DFT results

- Cs2Li2TiTe4 (C222, orthorhombic): DFT (PBEsol) compression modulus 15 GPa
- CsIrSe2 (R-3m, rhombohedral): mBJ direction-averaged hole mass mh (harmonic mean) 0.781 m_e